| crystal | space group | theory | ε″ (interband, 0.5 eV) | ε″ (interband, 0.75 eV) | ε″ (interband, 1 eV) | ε″ (interband, 1.25 eV) | ε″ (interband, 1.5 eV) | ε″ (interband, 2 eV) |
|---|---|---|---|---|---|---|---|---|
| Sr2Mg3AlSn4 | P-4m2 | DFT-r2SCAN | 22 | 8.8 | 8.7 | 8.8 | 10 | 20 |
| Nb5Ni4P4 | I4/m | DFT-r2SCAN | 59 | 51 | 42 | 33 | 30 | 22 |
| Y5ZnTe4 | I4/m | r²SCAN+rVV10 | 28 | 26 | 24 | 17 | 11 | 7.9 |
| Mg5Pd6P | Cmmm | DFT-r2SCAN | 88 | 45 | 28 | 17 | 14 | 10 |